Calculations on MnP-type PdSi with MS2 yield a N(E) within ~0.4 eV of E$_{F}$ of 0.254 states/eV per atom. With r2SCAN meta-GGA, we obtain for ZrSi$_{2}$ (space group C2/c) a N(E) within ~0.4 eV of E$_{F}$ of 0.227 states/eV per atom. With DFT-LDA, we obtain for a C dopant on a N site (next to 2 Mo and 4 Nb) in NbMoN$_{2}$ (space group Pmm2) (x_C = 25%) a N(E) within ~0.4 eV of E$_{F}$ of 0.247 states/eV per atom. Calculations on a neutral Ti-on-Hf antisite (next to 3 C and 3 N) in Hf2Ti3CN4 (space group R3m) (40-atom cell) with r2SCAN meta-GGA yield a N(E) within ~0.4 eV of E$_{F}$ of 0.354 states/eV per atom. Calculations on PdPtGe (space group P1) with DFT (PBEsol) yield a N(E) within ~0.4 eV of E$_{F}$ of 0.225 states/eV per atom. With r2SCAN meta-GGA, we obtain for P substituting for Ge in WGe (space group P213) (6.25% P) a N(E) within ~0.4 eV of E$_{F}$ of 0.558 states/eV per atom. With optB88-vdW, we obtain for a neutral Ge antisite on the Si site (next to 3 Ge and 1 Sn) in SnGeSi (space group P3m1) (24 atoms per supercell) (remark: doubtful) a N(E) within ~0.4 eV of E$_{F}$ of 0.071 states/eV per atom. With DFT (PBE), we obtain for a neutral Co vacancy in Co$_{2}$ZrSi$_{2}$ (space group Fmmm) (-1% biaxial epitaxial strain on (110) (ordered-phase indexing), 25-atom simulation cell) a N(E) within ~0.4 eV of E$_{F}$ of 0.583 states/eV per atom. With DFT (PBEsol), we obtain for W$_{2}$CoNi (space group Pmmm) a N(E) within ~0.4 eV of E$_{F}$ of 0.743 states/eV per atom. With revPBE, we obtain for a neutral Nb vacancy in Nb$_{2}$C (space group P-3m1) (27 atoms per supercell) a N(E) within ~0.4 eV of E$_{F}$ of 0.552 states/eV per atom. With optB88-vdW, we obtain for Heusler LiPd$_{2}$Ge a N(E) within ~0.4 eV of E$_{F}$ of 0.437 states/eV per atom. Calculations on AuCuSn$_{2}$ (space group P3m1) with r2SCAN meta-GGA (remark: doubtful) yield a N(E) within ~0.4 eV of E$_{F}$ of 0.306 states/eV per atom. Calculations on a Co dopant on a Pd site in PdCd$_{3}$ (space group Pm-3m) (1-in-8 replacement) with RPBE yield a N(E) within ~0.4 eV of E$_{F}$ of 0.379 states/eV per atom and a spin polarization P close to the Fermi level of -16.28 %. Calculations on NiPtSi (space group P-62m) with r2SCAN meta-GGA yield a N(E) within ~0.4 eV of E$_{F}$ of 0.245 states/eV per atom. Calculations on a Zn dopant on an Au site (next to 4 Au, 4 Mo and 4 Pt) in Mo$_{2}$Pt$_{3}$Au$_{3}$ (space group P4mm) (x_Zn = 16.7%) with DFT (PBE) yield a N(E) within ~0.4 eV of E$_{F}$ of 1.464 states/eV per atom. With DFT (PBEsol), we obtain for InGaPSb (space group P3m1) a N(E) within ~0.4 eV of E$_{F}$ of 0.184 states/eV per atom. Calculations on Ti$_{2}$TaNbSi$_{4}$ (space group Pmm2) with PW91 yield a N(E) within ~0.4 eV of E$_{F}$ of 0.512 states/eV per atom. With rev-vdW-DF2, we obtain for a Bi dopant on a Te site (site 2 of 4) in TiPtSe$_{2}$Te$_{2}$ (space group P3m1) (x_Bi = 8.33%) a N(E) within ~0.4 eV of E$_{F}$ of 0.418 states/eV per atom. With DFT (PBE), we obtain for an In dopant on a Sn site (site 2 of 2) in Ag$_{3}$Cu$_{3}$Sn$_{2}$ (space group Pm) (x_In = 25%) (remark: doubtful) a N(E) within ~0.4 eV of E$_{F}$ of 0.235 states/eV per atom. With r2SCAN meta-GGA, we obtain for V substituting for W in NbWSe4 (space group P-6m2) (1 in 4) (remark: doubtful) a N(E) within ~0.4 eV of E$_{F}$ of 0.503 states/eV per atom. Calculations on Cl substituting for S in AgGaOS (space group Pmm2) (25% Cl) with vdW-DF-cx yield a N(E) within ~0.4 eV of E$_{F}$ of 0.141 states/eV per atom. Calculations on the neutral O self-interstitial in Ba$_{2}$TiTaO$_{6}$ (space group P4/mmm) (30 atoms per supercell) with DFT (PBE) (remark: doubtful: the average over energy may be far from the value at the Fermi level itself, and can even change the other way) yield a N(E) within ~0.4 eV of E$_{F}$ of 0.131 states/eV per atom. Calculations on a Ni dopant on a Cr site in Sr$_{3}$CrN$_{3}$ (space group P6$_{3}$/m) (1-in-4 replacement) with DFT (PBE) yield a N(E) within ~0.4 eV of E$_{F}$ of 0.303 states/eV per atom, a spin polarization P close to the Fermi level of -12.23 %, a net magnetic moment of the simulation cell (spin only) of 1.827 μB and a largest local spin magnetic moment μ$_{spin}$ of 0.709 μB. Calculations on HfSn3Se8 (space group P2/m) with PBE+D3(BJ) yield a N(E) within ~0.4 eV of E$_{F}$ of 0.150 states/eV per atom. Calculations on a Fe dopant on a W site in Ta$_{2}$WMo$_{2}$C$_{5}$ (space group P3m1) (1-in-4 replacement) with rSCAN yield a N(E) within ~0.4 eV of E$_{F}$ of 0.360 states/eV per atom. With DFT (PBE), we obtain for a neutral Y antisite on the Ni site (6-fold site) in CaCu5-type YNi$_{5}$ (36 atoms per supercell) a N(E) within ~0.4 eV of E$_{F}$ of 1.036 states/eV per atom, a spin polarization P close to the Fermi level of -22.32 %, a net magnetic moment of the simulation cell (spin only) of 5.948 μB and a largest local spin magnetic moment μ$_{spin}$ of 0.289 μB. Calculations on SnMoS4 (space group Pmmn) with DFT (PBE) yield a N(E) within ~0.4 eV of E$_{F}$ of 0.377 states/eV per atom. With r2SCAN meta-GGA, we obtain for a Mg dopant on a Si site (site 1 of 6) in SiSn (space group P3m1) (x_Mg = 5.56%) a N(E) within ~0.4 eV of E$_{F}$ of 0.200 states/eV per atom. With DFT (PBEsol), we obtain for a neutral Si antisite on the C site in Ge$_{2}$SiC (space group P-4m2) (32 atoms per supercell) a N(E) within ~0.4 eV of E$_{F}$ of 0.081 states/eV per atom. With DFT (PBE), we obtain for a neutral Ti vacancy (site 6 of 7) in HfTi$_{7}$Si$_{8}$ (space group Pm) (32 atoms per supercell) a N(E) within ~0.4 eV of E$_{F}$ of 0.483 states/eV per atom. With DFT (PBEsol), we obtain for IrNi$_{3}$GeSi$_{3}$ (space group Pm) a N(E) within ~0.4 eV of E$_{F}$ of 0.289 states/eV per atom, a modulus of rigidity (Hill average) of 87.57 GPa, a VRH-averaged elastic modulus E of 227.3 GPa and a VRH Poisson's ratio of 0.298. Calculations on W substituting for Zr (site 1 of 2) in HfZr2TiSi4 (space group Pm) (1 in 8) with DFT (PBE) yield a N(E) within ~0.4 eV of E$_{F}$ of 0.377 states/eV per atom.